| compound | space group | experimental value | functional | result |
|---|---|---|---|---|
| NaInTe2 | I4/mcm | - | DFT-r2SCAN | volumetric mass density 5.14 g/cm^3; decomposition energy (negative if stable) 9 meV per atom; cohesion energy 2.75 eV/atom |
| Cs2RbGdCl6 | P21/c | - | r2SCAN+rVV10 | volumetric mass density 3.35 g/cm^3; decomposition energy (negative if stable) 16 meV per atom; cohesion energy 3.97 eV/atom |
| Na2Pt6Tl5 | P6/mmm | - | DFT-r2SCAN | volumetric mass density 14.19 g/cm^3; decomposition energy (negative if stable) 37 meV per atom; cohesion energy 3.81 eV/atom; DOS at the Fermi level 0.37 per eV per atom |
| K2PtRuO6 | Imma | - | DFT-r2SCAN | volumetric mass density 5.68 g/cm^3; cohesion energy 4.23 eV/atom; DOS at the Fermi level 0.157 per eV per atom |
| Y2Cu2O5 | C2/c | - | DFT-r2SCAN | volumetric mass density 5.19 g/cm^3; decomposition energy (negative if stable) 78 meV per atom; cohesion energy 5.77 eV/atom |
| perovskite SrIrO3 | Pnma | - | DFT-PBE | volumetric mass density 8.65 g/cm^3; decomposition energy (negative if stable) 48 meV per atom; cohesion energy 5.24 eV/atom; DOS at the Fermi level 0.76 per eV per atom |
| CuNiO(SO4) | C2/c | - | r2SCAN+U | volumetric mass density 4.47 g/cm^3 |
| Be5B2C2 | P3m1 | - | r2SCAN+rVV10 | volumetric mass density 2.49 g/cm^3; cohesion energy 5.42 eV/atom |
| RbK2AlF6 | Fm-3m | - | DFT-r2SCAN | volumetric mass density 2.99 g/cm^3; decomposition energy (negative if stable) 73 meV per atom; cohesion energy 4.50 eV/atom |
| LaAl4 | I4/mmm | density 4.08 g/cm³ (tetragonal, X-ray density) | DFT-r2SCAN | volumetric mass density 3.87 g/cm^3; decomposition energy (negative if stable) 5 meV per atom; cohesion energy 4.04 eV/atom; DOS at the Fermi level 0.50 per eV per atom |
| Ni2Mn3V3O12 | R3 | - | r2SCAN+rVV10 | volumetric mass density 5.35 g/cm^3; decomposition energy (negative if stable) 27 meV per atom; cohesion energy 5.65 eV/atom; DOS at the Fermi level 0.37 per eV per atom |
| AuSiAs | Cc | - | r2SCAN+rVV10 | volumetric mass density 8.20 g/cm^3; decomposition energy (negative if stable) -81 meV per atom; cohesion energy 4.05 eV/atom |